DFT results

(100) Bi1 Na1 O4 Sr1 surface (#91) / r2SCAN (remark: may be polar) / surface energy 0.67 J/m2
Mn1 O5 Sc1 Ti1 (#36) / r²SCAN+U / formation energy -3.07 eV/atom
magnesium cyanamide (#166) / GW (G0W0 from r²SCAN) / calculated band gap 6.75 eV
Ag10 K42 Mn1 Te27 (#5) / r2SCAN (remark: the magnetic order is undecided) / largest atomic moment 4.53 μB / magnetisation 0.02 T / lead of parallel spins over the best other order 0.0 meV per magnetic atom
As2 Cu1 F12 O8 S4 (#14) / r²SCAN+rVV10 (remark: the magnetic order is undecided) / largest atomic moment 0.71 μB / magnetisation 0.03 T / lead of parallel spins over the best other order 0.0 meV per magnetic atom
In1 Pd1 (#221) / r2SCAN / calculated band gap 0.00 eV; vs experiment: band gap = 0 eV (B2, a metal, no gap)
Cu5 Fe1 O13 Sc6 (#187), element: Fe / PBEsol+U+V / mean U by linear response 6.35 eV / mean V to the ligands by linear response 1.32 eV / d share of the valence-band top by PBEsol+U+V 77 %
Co1 Fe5 Ga1 Ge1 (#25) / r2SCAN / volume 11.9 Å³/atom
Ag1 K1 N1 O4 Rb1 (#75) / r2SCAN / formation energy -0.94 eV/atom
Nb4 Te8 Ti1 (#194) / r²SCAN+rVV10 / volume 25.6 Å³/atom
Cu1 Fe1 N2 Sr2 (#136) / r2SCAN / largest atomic moment 2.40 μB / magnetisation 0.00 T / lead of parallel spins over the best other order -20.1 meV per magnetic atom
Pt2 Te5 Y2 (#12), spin-unpolarized / r²SCAN+rVV10 / density 7.53 g/cm³ / cohesive energy 4.71 eV/atom / states at Fermi level 0.202 per eV per atom